We ran r²SCAN+rVV10 on hydroxylated α-Al₂O₃(0001) with 15.3 bridging OH/nm², after adsorption of 4.4 HCl/nm² (lateral cell area of 1.37 nm²) and found that its mean net atomic charge (Bader) before modification, surface O that gains 1 added H neighbors is -1.50 e, its avg. Bader partial charge, surface O carrying 1 added H, after modification is -1.42 e, its d_bb(O–Al), mean over intact back bonds, before modification, surface O bonded to 1 added H is 1.871 Å and its average backbond length to Al after the modification for surface O bound to 1 of the added H (intact backbonds only) is 1.979 Å.
When the removal of one surface atom as Ag(g) on Cl-covered Ag(111) at a coverage of 1.2 Cl atoms/nm², starting from the clean surface (lateral cell area of 0.86 nm²) is calculated with r²SCAN+rVV10 (remark: not checked against measurements; an upper bound), the removal energy of the most easily removed site found, with surface species providing any ligands is 3.66 eV.
When Nb on Mg's site in MgO (Fm-3m) (neutral, 3 unpaired electrons) is calculated with PBEsol (partly with r²SCAN force constants) + T-matrix and Boltzmann transport (remark: the same calculation in r2SCAN missed its lab check; leaves out scattering by the defect's spin or reorientation), the n_defect for a 10% reduction in κ_L at 300 K is 2.4e+19 cm⁻³ and the n_defect for a 50% reduction in κ_L at 300 K is 4.1e+20 cm⁻³.
When Ti-doped wurtzite Al₀.₆₇Sc₀.₃₃N with Ti on 12.5% of cation sites and charge-compensating vacancies on 4.17% of cation sites (no applied stress, one SQS realization with cell contents Al₂₄Sc₁₆Ti₆N₄₈) is calculated with r²SCAN+rVV10 (remark: the same calculation in HSE06 missed its lab check), the calculated electronic band gap (counting any defect levels) is 2.45 eV.
We ran r²SCAN+rVV10 on orthorhombic Pca2₁ HfO₂ with Ce on 12.5% of cation sites, the dopants ordered in consecutive neighbouring cation planes perpendicular to the polar phase's b axis (stress-free Hf₂₈Ce₄O₆₄ supercell, uniform polarization switching with interchange of the polar and nonpolar layers) and found that its mean anion travel with respect to the cation sublattice is 0.531 Å and its path-averaged dynamical charge of the anion is -1.93 e.
When the isolated neutral Si–Au diatomic system (lowest-energy state found, zero impact parameter, as a function of c.m. collision energy) is calculated with scalar-relativistic LDA (remark: not checked against measurements), the classical turning point at 1 eV is 1.668 Å, the classical turning point at 3 eV is 1.609 Å, the classical turning point at 10 eV is 1.475 Å, the classical turning point at 30 eV is 1.287 Å, the classical turning point at 100 eV is 1.044 Å and the classical turning point at 300 eV is 0.814 Å.
We ran CCSD(T)//ωB97X-D3(BJ) on gaseous Pb(OH)2 (name: dihydroxolead) (remark: not checked against measurements) and found that its IE_v is 10.11 eV, its adiabatic ionization potential is 9.64 eV, its vertical electron affinity EA_v is 0.46 eV, its adiabatic electron affinity (AEA) is 0.72 eV and its anion VDE is 0.99 eV.
We ran CCSD(T)//ωB97X-D3(BJ) on the gas-phase dissociative electron attachment e⁻ + HfH(NMe2) → HfH⁻ + NMe2 (remark: not checked against measurements; the spin-orbit correction may lower a closed shell slightly too much) and found that its 0 K thermochemical limit for the reaction is 3.86 eV.
When h-BN (monolayer, free-standing), defect: O_B is calculated with HSE06 (remark: the same atoms are lower as another defect; such values missed their lab check), the (+/0) defect level above the top of the valence band is 0.32 eV, the (+1/0) charge transition level relative to the vacuum level is -6.25 eV, the (0/-) defect level above the top of the valence band is 3.53 eV and the (0/-1) charge transition level relative to the vacuum level is -3.04 eV.
We ran RPBE//rev-vdW-DF2 on Hacac(ads) on Ru(0001) (Hacac: acetylacetone (enol)) (remark: the same calculation in rev-vdW-DF2 missed its lab check) and found that its E_ad (negative = bound) is 0.16 eV and its formation energy referenced to gas-phase CH₄, H₂O and H₂ is 6.28 eV.
When rhenium on the silicon site in zinc-blende Si₀.₅Ge₀.₅ (atomically ordered alloy, net magnetization 2 μB/cell (q = +1), 1 μB/cell (q = 0)) is calculated with DD-r²SCAN, the (+/0) defect level above the top of the valence band is 0.06 eV and the (+/0) defect level below the bottom of the conduction band is 1.04 eV.
We ran PBEsol on Pca2₁ HfO₂ with 12.5% Sc on cation sites, compensated by vacancies on 3.12% of O sites ((001) film, +2% biaxial strain, Hf₂₈Sc₄O₆₂ SQS cell, single domain, axis 1 = long axis, axis 3 ∥ P (fluorite reference)) (remark: not checked against measurements) and found that its elastic stiffness coefficient c11 (Voigt notation) is 257 GPa, its elastic stiffness coefficient c22 (Voigt notation) is 343 GPa, its elastic stiffness coefficient c33 (Voigt notation) is 339 GPa, its elastic stiffness coefficient c23 (Voigt notation) is 104 GPa, its elastic stiffness coefficient c13 (Voigt notation) is 76 GPa and its elastic stiffness coefficient c12 (Voigt notation) is 78 GPa.
We ran RPBE-D3//r²SCAN+rVV10 on HNMe2 adsorbed on amorphous SiO2 with 4.1 Si-CH3 per nm² (non-dissociative adsorption, θ = 0.69 nm⁻²) (remark: not checked against measurements; one small patch, and a learned potential made the glass) and found that its energy of adsorption, negative when adsorption is favorable is -0.50 eV.
We ran rev-vdW-DF2 on the band of the torsion of OH bonded to Ge (2 modes per cell) on Ge(100)-(2×1) with coadsorbed OH and H (one pair per dimer, all OH along one edge of the dimer row) (lateral cell size 1.3 nm²) (remark: not checked against measurements) and found that its out-of-plane IR intensity per cell is 12 km/mol.
We ran HSE06 on r²SCAN geometries on an O atom (bonded to 2 In and 2 Ga; 2.71 Å from the defect) at an O vacancy (charge +2; the missing O was bonded to 1 In and 2 Ga; nearest metals In at 2.2 Å, Ga at 2.2 Å, Ga at 2.3 Å, In at 3.4 Å and Zn at 3.4 Å) in amorphous In-Ga-Zn oxide (In:Ga:Zn = 2:3:1) (remark: such values missed their lab check; a learned potential made the glass) and found that its oxygen-17 quadrupolar coupling C_Q is 3.98 MHz.
We ran r²SCAN+rVV10//rev-vdW-DF2 on POF₃ adsorbed on the Rh(111) surface (remark: the same calculation in rev-vdW-DF2 missed its lab check on binding energies; some starts fell apart, so it may be short-lived; the slab's lower magnetic state isn't used) and found that its adsorption free energy in the harmonic approximation at 200 °C and 10 Pa is 0.55 eV, its adsorption free energy in the harmonic approximation at 300 °C and 10 Pa is 0.80 eV and its adsorption free energy in the harmonic approximation at 400 °C and 10 Pa is 1.05 eV.
When an extra Zn atom in amorphous WN (relaxed from the largest voids, mean over sites) is calculated with RPBE on r²SCAN geometries (remark: the same calculation in r2SCAN missed its lab check; a learned potential made the glass; the glass settled further at some sites; other atoms move most in some hops; some hops don't start from their lowest state; single hops understate the barrier to diffusion), the E_m of the easiest single hop is 1.16 eV and the solution energy at the easiest hop's saddle against bulk Zn is 2.42 eV.
We ran r2SCAN on an H atom (of a hydroxyl; nearest O at 1.021 and 1.52 Å; its O has Zn at 2.00 Å (which has 3 O), Zn at 2.01 Å (4 O), Zn at 2.02 Å (4 O)) at interstitial H (charge -1; as a hydroxyl; nearest metals Zn at 2.4 Å, Zn at 2.5 Å, Zn at 2.5 Å, Zn at 2.6 Å and Zn at 2.7 Å) in amorphous oxide of In and Zn in the atomic ratio 1:5 (remark: such values missed their lab check, which had only other elements; a learned potential made the glass; metals trap two of the electrons, and in HSE06 such forms are almost never as stable as charge +1; includes a lasting rearrangement of the glass) and found that its ²H QCC (C_Q) is 0.145 MHz and its η (EFG) is 0.10.
We ran B2GP-PLYP-D3(BJ)//ωB97X-D3(BJ) on the gas-phase ion-pair formation e⁻ + NiPr → iPr⁻ + N⁺ + e⁻ (parent molecule: isopropylnitrene) (remark: not checked against measurements) and found that its 0 K thermochemical limit for the reaction is 17.85 eV.
When an In atom (bonded to 6 O; 3.20 Å from the defect) at interstitial H (charge -1; as a hydroxyl; nearest metals In at 2.5 Å, Zn at 2.6 Å, In at 2.7 Å, In at 2.7 Å and In at 3.0 Å) in amorphous In-Ga-Zn-O (In:Ga:Zn = 4:1:1) is calculated with r2SCAN (remark: such values missed their lab check, which had only other elements; a learned potential made the glass; it may ionize in a larger cell; metals trap two of the electrons, and in HSE06 such forms are almost never as stable as charge +1), the C_Q(¹¹⁵In) is 194 MHz and the η (EFG) is 0.81.
When the aqueous oxidation of the Ge-Si bond of GeH(GeH3)2-SiH3 (a cluster model of SiGe) by HO2⁻ (3 further explicit waters, etchant at 1 mol/L, multistep oxidation) is calculated with LC-ωPBE-D3(BJ)/SMD//B3LYP-D4 (remark: this method missed its lab check), the Gibbs energy change ΔG for forming the prereaction complex from the separated reactants at 25 °C is 14.9 kJ mol⁻¹, the ΔG‡(TS1) vs. separated reactants (Si–O formation, 25 °C) is 36.0 kJ mol⁻¹, the G_rel of the first intermediate (uncleaved bond) at 25 °C, referenced to the free reactants is 27.5 kJ mol⁻¹, the free-energy change at 25 °C from the separated reactants to the second intermediate (in which the bond is broken and the site left vacant) is 36.5 kJ mol⁻¹, the Gibbs energy of the third transition state relative to the separated reactants (Ge-O forms and O-O breaks, 25 °C) is 90.9 kJ/mol and the Gibbs energy ΔG of the post-reactive complex relative to the reactants at infinite separation (25 °C) is -405.3 kJ mol⁻¹.
When gaseous Ir(OMe) (name: methoxoiridium) is calculated with PBE0-D3(BJ)//ωB97X-D3(BJ) (remark: not checked against measurements), the adiabatic ionization potential is 8.17 eV and the vertical electron affinity EA_v is 1.21 eV.
When the reaction Zr(TMEDA)* + 4 F* → Zr vacancy + ZrF4(TMEDA)(g) (TMEDA = tetramethylethylenediamine) at a top Zr atom (originally bonded to 6 F) on β-ZrF4(-111) (1.80 nm² cell) is calculated with r²SCAN+rVV10 (remark: not checked against measurements), the energy change on desorption of the etch product is 2.51 eV.
We ran r²SCAN+rVV10 on t-HfO₂ (P42/nmc) (polar-phase (001) in-plane lattice, ε_∥ = -3%, this phase in its lowest-energy epitaxial orientation) and found that its mean Z* of Hf is 5.28 e and its mean Z* of O is -2.64 e.